Task: estimate the r2SCAN+U, at 0 K, by one route result for LiMnF3 in R3c.
Answer: P_sp 40.2 μC/cm²